Task: estimate the optB88-vdW result for a Zr dopant on a Ta site in ordered Ta0.5Nb0.5Cr2 [F-43m] (1 in 4).
Answer: substitution energy E_sub 0.16 eV

Q: What does DFT-PBEsol give for a neutral Na vacancy in thenardite (Na2SO4) [Fddd] (42-atom cell)?
A: The calculated widest DOS gap near the Fermi level EF is 5.223 eV and the calculated occupied-unoccupied gap is 0.000 eV.

Task: estimate the PBE+D3 result for a Se dopant on a N site in wurtzite AlN [P6_3mc] (under +0.75% of biaxial strain in the (0001) plane, 1 in 18) (remark: doubtful: it includes the strain energy of another functional's geometry).
Answer: substitution energy E_sub 5.60 eV

Q: What does DFT-PBEsol give for a Mo dopant on an In site in InGaO3 [R3c] (12.5% Mo) (remark: doubtful)?
A: The maximum local spin moment is 1.535 μ_B.

Q: What does r²SCAN+D3(BJ) give for a neutral native Ga interstitial in ordered In0.75Ga0.25Se0.75S0.25 [P3m1] (32-atom cell, from the pure elements)?
A: The formation enthalpy is 1.71 eV.

Task: estimate the DFT-r2SCAN result for ordered Cd0.25Mg0.25Zn0.5O [Pm].
Answer: reciprocal of the direction-averaged inverse hole effective mass 0.722 m₀

Q: What does optB88-vdW give for the (110) surface of chalcopyrite ZnSnAs2 [I-42d] (4.1 Å film)?
A: The calculated Eg^dir is 1.182 eV.
In experiments on bulk ZnSnAs2 (I-42d), the band gap is 0.7 eV.

Q: What does DFT-PBE give for the (11-20) surface of CdInAlO4 [R3m] (6.7 Å film)?
A: The average nearest-neighbour interatomic distance is 1.977 Å, the distance between the top and bottom atomic planes of the slab is 5.762 Å and the minimum nearest-neighbour distance is 1.789 Å.

Q: What does optB88-vdW give for a (11-20)-oriented BaHfN2 surface [R3m] (3.6 Å film)?
A: The E_vac − E_VBM is 2.68 eV.

Q: What does DFT-PBEsol give for a (001)-oriented HfMoSi surface [Pnma] (8.1 Å film)?
A: The density of states N(E) averaged over approximately EF ± 0.2 eV is 0.618 states/eV per atom.

Task: estimate the PET-OMat-S (machine-learned potential) result for a (10-10)-oriented MgGeN2 surface [R-3m] (3.4 Å film).
Answer: surface energy σ 1.95 J/m2

Q: What does DFT (LDA) give for Hf4Sn3 [P6/mmm] (remark: doubtful: it includes the strain energy of another functional's geometry)?
A: The ΔEf is -0.13 eV per atom.

Q: What does vdW-DF-cx give for Sb substituting for P (site 1 of 2) in Al5P4As [I-4m2] (1 in 12)?
A: The calculated widest DOS gap near the Fermi level EF is 1.335 eV and the calculated occupied-unoccupied gap is 1.335 eV.

Task: estimate the r²SCAN+rVV10 result for an atomically thin sheet of Td-WTe2 (2 layers) (remark: doubtful: the average over energy may be far from the value at the Fermi level itself, and can even change the other way).
Answer: density of states N(E) averaged over approximately EF ± 0.2 eV 0.156 states/eV per atom

Task: estimate the DFT-r2SCAN result for an atomically thin sheet of Ga6TeS2Se3 (remark: doubtful).
Answer: electron affinity (EA) 3.38 eV

Q: What does DFT-PBE give for SnSb2Te4 [R-3m] (remark: doubtful: the gap is so narrow that the bands may be crossed or inverted)?
A: The calculated band-gap energy is 0.10 eV.

Q: What does LAK give for a neutral Mn vacancy in MnAl2O4 spinel (56-atom cell) (remark: doubtful: the moment doesn't fit the electron count, so bands are partly filled on this k-mesh)?
A: The net μ_spin per cell is 5.106 μ_B and the maximum local spin moment is 4.301 μ_B.

Task: estimate the PET-OMAD-S (machine-learned potential) result for Cs4SnPbCl12 [P4/mmm].
Answer: vt (polycrystal) 1.267 km s⁻¹ and Debye temperature from elastic constants 133.0 K

Task: estimate the PBE+D3(BJ) result for an atomically thin sheet of WSSe [P-3m1] (1 layer).
Answer: energy of cleavage 0.57 J/m2

Task: estimate the PBE+D3(BJ) result for ordered NbBr2.5Cl1.5 [Cm].
Answer: electron band mass 1.91 m₀

Q: What does DFT-PBEsol give for a neutral La vacancy in Ca3La3Pb2 [R-3m] (32-atom cell, from the pure elements)?
A: The formation enthalpy is 1.26 eV.

Q: What does DFT-PBE give for a neutral P-on-Ga antisite defect (site 3 of 3) in ordered Al0.5Ga1.5BP3 [Pm] (24-atom cell) (remark: doubtful)?
A: The net μ_spin per cell is 0.146 μ_B and the maximum local spin moment is 0.040 μ_B.

Task: estimate the DFT-r2SCAN result for ordered In0.5Ga0.5AlO3 [Cm].
Answer: ΔH_mix relative to GaAlO3 (Cm) and InAlO3 (Cm) 65.00 meV atom⁻¹

Task: estimate the DFT (LDA) result for the (11-20) surface of MgSnSTe [R3m] (14.2 Å film).
Answer: calculated Eg^dir 1.121 eV

Q: What does DFT-PBE give for a (010)-oriented ordered Ba0.5Sr0.5 surface [Cmmm] (13.4 Å film)?
A: The WF is 2.56 eV.

Q: What does DFT-PBEsol give for TaVC2 [Pmm2] (remark: doubtful)?
A: The V/N is 10.2 Å3/atom.

Q: What does LAK give for Al5InN6 [P31m] (remark: doubtful: it includes the strain energy of another functional's geometry)?
A: The ΔH_mix relative to InN (P63mc) and AlN (P63mc) is 30.57 meV atom⁻¹.

Task: estimate the r²SCAN+D3(BJ) result for ordered Cd0.5Zn1.5SO [Amm2].
Answer: V/N 17.0 Å3/atom

Q: What does DFT (LDA) give for BiSbSeTe2 [R3m]?
A: The B0 is 46 GPa.

Task: estimate the HSEsol result for tetragonal SrC2 [I4/mmm].
Answer: calculated widest DOS gap near the Fermi level EF 2.845 eV and calculated occupied-unoccupied gap 2.845 eV

Task: estimate the PBE+D3 result for the (001) surface of MgO [Fm-3m] (6.4 Å film).
Answer: E_vac − E_VBM 5.24 eV
Experiment gives MgO (Fm-3m) an ionisation energy of 9.1 eV (UPS).

Q: What does MACE-MPA-0 (machine-learned potential) give for ordered Zr0.5Hf0.5O2 [Cmmm]?
A: The V/N is 13.0 Å3/atom.